Calculated properties

When Ir2SOCl2 [Pm] is calculated with rVV10 (remark: doubtful: the cell and its end members may not have kept one structure), the IrSCl–IrOCl mixing energy (P3m1 endmembers as reference) is 8.681 meV/atom.